crystal  system  theory  remark  core-level C 1s binding-energy shift (relative to C bonded to H, O and 2 C in gaseous Hf(OiPr)4) [eV]
hydroxylated α-cristobalite SiO$_{2}$(101) (single silanols, 4.9 OH/nm²)  C atom (in C12H29HfO4; bonded to H, O and 2 C; C-O 1.46 Å, C-C 1.51 to 1.52 Å) of reacted Hf(OiPr)4 (turned into C12H29HfO4 (with H from the slab, on O)), coverage 0.61 × 10¹⁴ cm⁻²  PBEsol ΔSCF on r2SCAN+rVV10 geometries  not checked against measurements; other products may be lower  0.21